{"formula": "α-cristobalite SiO2(101) with 4.9 single silanols per nm²", "case": "band of the O-H stretch of OH bonded to Hf and Si (one mode per cell) at the reacting site before the step Hf-O-H* + SiMe3(NMe2) → Hf-O-SiMe3* + HNMe2 (earlier: HfCl4 binds at O-H and loses Cl as HCl, then H2O replaces the grafted group's Cl with OH, releasing HCl (three times)), 1.6 nm² cell", "xc": "rev-vdW-DF2", "bond length averaged over the stretching bonds [angstrom]": 0.979}